First-principles data

Crystal, Case, Functional, Remark, "Mo 3d5/2 BE (vs. E_F, one-point calibration to experiment) [eV]", Mo 3d5/2 core-level shift with respect to the substrate line [eV]
"Mo(110), with half a layer of O in threefold hollows (2×1)", "surface Mo atom (bonded to 2 O and 10 Mo, and to O of the adsorbate; 1.1 Å below the adsorbate-free surface's top heavy atom) beside reacted MeSO3H (split into CH3O3S (on Mo) and H (on O)), coverage 0.89 per nm²", PBEsol ΔSCF on r2SCAN+rVV10 geometries, "its lab check passed, but had no case like this; other products may be lower", 228.35, 0.45